| Formula | System | Method | Remark | Result |
|---|---|---|---|---|
| detachment of acac from BH2 in BH2OC(CH3)(CHC(CH3)(O))* on Mo(321), with both fragments remaining adsorbed | acac: acetylacetonate | r2SCAN+rVV10//rev-vdW-DF2 | the same calculation in rev-vdW-DF2 missed its lab check; a lower, chelated state may have been missed | activation barrier from the adsorbed reactant 0.47 eV |
| CH3CH2I* → C2H5* + I* on Ru(0001) precovered with 2.9 PF3/nm² | surface cell area 1.02 nm² | optB88-vdW//rev-vdW-DF2 | the same calculation in rev-vdW-DF2 missed its lab check on clean surfaces' barriers | activation barrier from the adsorbed reactant 0.51 eV; reverse activation barrier from the separately adsorbed products 1.92 eV; energy of the transition state less that on the clean surface, both relative to the gas 0.20 eV |
| the reaction Cu(P(CH3)3)(Cp)* → Cu(cyclo[CCHCHCHCH])(P(CH3)3)* + H* on Cu(111) | - | r2SCAN+rVV10//rev-vdW-DF2 | the same calculation in rev-vdW-DF2 missed its lab check | activation barrier from the adsorbed reactant 1.28 eV; energy of the transition state relative to the gas-phase reactant -0.89 eV |
| MoO(OH)Br2* → MoO2Br2* + H* on the Si-terminated Mo5Si3(110) surface | - | rev-vdW-DF2 | this method missed its lab check; the barrier may be too low, as DFT didn't follow the whole path | activation barrier from the adsorbed reactant 1.32 eV |
| the reaction Mo(C6H6)2* → Mo(C6H6)* + C6H6* on Si-terminated hexagonal MoSi2(10-11) | - | optB88-vdW//rev-vdW-DF2 | the same calculation in rev-vdW-DF2 missed its lab check; DFT didn't follow the whole path | activation barrier from the adsorbed reactant 1.04 eV; energy of the transition state relative to the gas-phase reactant -0.30 eV |
| Ir(acac)(CO)2* → Ir(CH3C(O)CC(CH3)O)(CO)2* + H* on Ir(111) with a C2H5 precoverage of 5.0 per nm² | 1.61 nm² cell, acac: acetylacetonate | RPBE//rev-vdW-DF2 | the barrier may be too low, as DFT didn't follow the whole path; DFT didn't follow the whole path; the reactant is unbound in this method, so this means little | activation barrier from the adsorbed reactant 1.87 eV |
| decomposition of chemisorbed or physisorbed Ti(CH3)Cl3 to surface-bound Ti(CH3)Cl2 and Cl on N/Ti-terminated TiN(100) | - | optB88-vdW//rev-vdW-DF2 | the same calculation in rev-vdW-DF2 missed its lab check | activation barrier from the adsorbed reactant 1.06 eV; energy of the transition state relative to the gas-phase reactant -2.53 eV |
| the reaction HCHO* → HCO* + H* on Rh(111) precovered with 11.9 F per nm² | 1.01 nm² cell | r2SCAN+rVV10//rev-vdW-DF2 | the same calculation in rev-vdW-DF2 missed its lab check on clean surfaces' barriers; the barrier may be too high, as the path starts above the reactants' lowest state; only an estimate, as no saddle converged; the slab's lower magnetic state isn't used | activation barrier from the adsorbed reactant 1.29 eV; energy of the transition state less that on the clean surface, both relative to the gas 1.15 eV |
| CH3N* → CH3* + N* on the Al-terminated NiAl(100) surface | - | RPBE//rev-vdW-DF2 | - | activation barrier from the adsorbed reactant 1.74 eV |
| MoF6* → MoF5* + F* on Mo3Si(110), Si-terminated, 3.0 N(CH3)2 nm⁻² precoverage | surface cell area 1.35 nm² | optB88-vdW//rev-vdW-DF2 | the same calculation in rev-vdW-DF2 missed its lab check on clean surfaces' barriers; the layer rearranges into a higher form than its reference, and a lower one may exist | activation barrier from the adsorbed reactant 0.61 eV; energy of the transition state less that on the clean surface, both relative to the gas -0.08 eV |
| reaction Zr(C2H4)CpCl2* → ZrCpCl2* + C2H4* on Al-terminated D023-ZrAl3(110) | - | r2SCAN+rVV10//rev-vdW-DF2 | the same calculation in rev-vdW-DF2 missed its lab check | activation barrier from the adsorbed reactant 0.09 eV |
| reaction Hf(HCl)Cp2(NH)Cl* → HfCp2(NH)Cl* + HCl* on Hf/N-terminated HfN(100) | - | optB88-vdW//rev-vdW-DF2 | the same calculation in rev-vdW-DF2 missed its lab check; an adsorbate's ring lies on the surface, and has nearly left its metal; the barrier may be far too high, as the path may not begin at the reactant's lowest pose; a reactant or product has no intact minimum | activation barrier from the adsorbed reactant 1.76 eV |
| reaction Al(CH3CH(CH2)CH3)2(iPr-amd)* → Al(CH3CH(CH2)CH3)(iPr-amd)* + CH3CH(CH2)CH3* on Al/Cu-terminated θ-CuAl2(101) | iPr-amd: N,N'-diisopropylacetamidinate | optB88-vdW//rev-vdW-DF2 | the same calculation in rev-vdW-DF2 missed its lab check | activation barrier from the adsorbed reactant 0.59 eV; energy of the transition state relative to the gas-phase reactant -0.79 eV |
| the reaction Ir(C2H4)2(Cp)* → Ir(C2H4)(Cp)* + C2H4* on Si-terminated IrSi(011) (axes b < a < c) | - | RPBE//rev-vdW-DF2 | the saddle has no imaginary mode on a rigid slab; the reactant is unbound in this method, so this means little | activation barrier from the adsorbed reactant 0.45 eV |
| reaction Ru(acac)2(CO)2* → Ru(CH3C(O)CC(CH3)O)(acac)(CO)2* + H* on Al-terminated RuAl(100) precovered with 1.9 CH3CH(CH2)CH3 per nm² | 1.61 nm² cell, acac: acetylacetonate | r2SCAN+rVV10//rev-vdW-DF2 | the same calculation in rev-vdW-DF2 missed its lab check on clean surfaces' barriers | activation barrier from the adsorbed reactant 1.21 eV; energy of the transition state less that on the clean surface, both relative to the gas -0.13 eV |
| Ta(CH3O)(NH2)* → Ta(CH3OH)(NH)* on the N-terminated ε-TaN(10-11) surface | - | RPBE//rev-vdW-DF2 | - | activation barrier from the adsorbed reactant 1.88 eV |
| Al(CH3)Cl2* → Al(CH3)Cl* + Cl* on Co(0001) | - | RPBE//rev-vdW-DF2 | a bond is so stretched that an adsorbate may be little more than its pieces; further bonds break past the saddle | activation barrier from the adsorbed reactant 0.03 eV |
| elementary step NbCl5* → NbCl4* + Cl* on the Cl-precovered (7.8 per nm²) Si-terminated NbSi2(10-12) surface | surface cell area 1.53 nm² | optB88-vdW//rev-vdW-DF2 | the same calculation in rev-vdW-DF2 missed its lab check on clean surfaces' barriers; the surface itself rearranges; the layer has a lower arrangement that the search missed; the saddle has no imaginary mode on a rigid slab; the layer rearranges into a higher form than its reference, and a lower one may exist | activation barrier from the adsorbed reactant 2.60 eV |
| CH3CHCHC* → CH3CCHC* + H* on the Al-terminated Ni2Al3(10-11) surface | - | RPBE//rev-vdW-DF2 | - | activation barrier from the adsorbed reactant 1.17 eV |
| decomposition of SiH3CH3* to SiH2CH3* + H* over silicon-terminated TaSi2(10-12) with preadsorbed tantalum (17.7 atoms/nm²) | surface cell area 1.53 nm² | rev-vdW-DF2 | this method missed its lab check on clean surfaces' barriers; it may split as it lands; the layer has a lower arrangement that the search missed; further bonds break past the saddle | activation barrier from the adsorbed reactant 0.30 eV |
| SiH2Cl2* dissociation to SiH2Cl* + Cl* on the Ni/Si termination of NiSi(111), Cl-precovered at 6.9 nm⁻² | surface cell area 1.16 nm² | RPBE//rev-vdW-DF2 | the reactant is unbound in this method, so this means little | activation barrier from the adsorbed reactant 2.18 eV |
| dissociation of Al(CH3)2Cl* into Al(CH3)Cl* and CH3* on the Al-terminated Al3Ta(110) slab precovered by CH3 at 8.6 per nm² | surface cell area 1.4 nm² | r2SCAN+rVV10//rev-vdW-DF2 | the same calculation in rev-vdW-DF2 missed its lab check on clean surfaces' barriers; the layer has a lower arrangement that the search missed; the layer rearranges into a higher form than its reference, and a lower one may exist | activation barrier from the adsorbed reactant 2.78 eV; energy of the transition state relative to the gas-phase reactant 2.16 eV |
| the reaction SiHCl3* → SiHCl2* + Cl* on Si-terminated C54-TiSi2(111) precovered with 13.2 F per nm² | 1.36 nm² cell | optB88-vdW//rev-vdW-DF2 | the same calculation in rev-vdW-DF2 missed its lab check on clean surfaces' barriers; the surface itself rearranges; the layer rearranges into a lower form than its reference; counts from the reactant's rearranged layer; the search may have missed a lower arrangement of the layer; may include a further rebuilding of the surface; the layer is metastable; further bonds break past the saddle | activation barrier from the adsorbed reactant 2.65 eV |
| the reaction SiH2Cl2* → SiHCl2* + H* on Co/Si-terminated CoSi(100) precovered with 1.9 (EtCp) per nm² | 1.56 nm² cell | RPBE//rev-vdW-DF2 | it may split as it lands | activation barrier from the adsorbed reactant 0.25 eV |
| reaction Al(iPr-amd)Cl* → AlCl* + iPr-amd* on Al/Cu-terminated η2-CuAl(001) (axes b < c < a) | iPr-amd: N,N'-diisopropylacetamidinate | optB88-vdW//rev-vdW-DF2 | the same calculation in rev-vdW-DF2 missed its lab check; DFT didn't follow the whole path | activation barrier from the adsorbed reactant 1.50 eV |
| SiCl2I2* ⟶ SiClI2* + Cl* on the Si-terminated ZrSi2(021) surface (c < a < b) | - | RPBE//rev-vdW-DF2 | the path may rise further; only an estimate, as no saddle converged; the reactant is unbound in this method, so this means little | activation barrier from the adsorbed reactant 0.04 eV |
| the reaction Pt(PF3)* → Pt* + PF3* on Si-terminated PtSi(011) (axes b < a < c) precovered with 12.7 Pt per nm² | 1.58 nm² cell | r2SCAN+rVV10//rev-vdW-DF2 | the same calculation in rev-vdW-DF2 missed its lab check on clean surfaces' barriers; the surface itself rearranges; the layer rearranges into a lower form than its reference; an adsorbed state may be short-lived; the layer has a lower arrangement that the search missed; the barrier may be far too high, as the path may not begin at the reactant's lowest pose; counts from the reactant's rearranged layer; the top may be too high, as its layer is in a higher form than the reactant's; the layer is metastable; only an estimate, as no saddle converged | activation barrier from the adsorbed reactant 0.42 eV |
| reaction Al(CH3)2Cl* → Al(CH3)2* + Cl* on Al-terminated γ-TiAl(110) precovered with 7.3 Br per nm² | surface cell area 1.37 nm² | r2SCAN+rVV10//rev-vdW-DF2 | the same calculation in rev-vdW-DF2 missed its lab check on clean surfaces' barriers; the surface itself rearranges; the layer has a lower arrangement that the search missed; may include a further rebuilding of the surface; the slab's lower magnetic state isn't used | activation barrier from the adsorbed reactant 0.57 eV |
| reaction CH4* → CH3* + H* on Si-terminated MnP-type RhSi(011) (axes b < a < c) precovered with 8.8 CH3 per nm² | surface cell area 1.58 nm² | optB88-vdW//rev-vdW-DF2 | the same calculation in rev-vdW-DF2 missed its lab check on clean surfaces' barriers; the layer rearranges into a lower form than its reference; the layer has a lower arrangement that the search missed; the barrier may be too high, as the path starts above the reactants' lowest state; counts from the reactant's rearranged layer; the top may be too high, as its layer is in a higher form than the reactant's; the search may have missed a lower arrangement of the layer; the barrier may be too low, as DFT didn't follow the whole path | activation barrier from the adsorbed reactant 2.07 eV |
| decomposition of Rh(CH2CHCH2)(CO)2* to Rh(CH2CHCH2)(CO)* + CO* on Al(CH3)-covered Al/Rh-terminated RhAl(110) at 4.0 Al(CH3)/nm² | surface cell area 1.01 nm² | optB88-vdW//rev-vdW-DF2 | the same calculation in rev-vdW-DF2 missed its lab check on clean surfaces' barriers; an adsorbed state may be short-lived | activation barrier from the adsorbed reactant 0.04 eV |
| dissociation of SiCl3N(C(CH3)(NCH(CH3)2))(CH(CH3)2)* into SiCl2N(C(CH3)(NCH(CH3)2))(CH(CH3)2)* and Cl* on Co/Si-terminated CoSi2(110) | - | rev-vdW-DF2 | this method missed its lab check; a lower, chelated state may have been missed | activation barrier from the adsorbed reactant 0.63 eV |
| dissociation of SiH3CH3* into SiH2CH3* and H* on the Si-terminated (112) surface of tetragonal WSi2 precovered with 14.5 Si/nm² | surface cell area 1.24 nm² | rev-vdW-DF2 | this method missed its lab check on clean surfaces' barriers; the surface itself rearranges; the layer rearranges into a lower form than its reference; an adsorbed state may be short-lived; the search may have missed a lower arrangement of the layer | activation barrier from the adsorbed reactant 0.40 eV |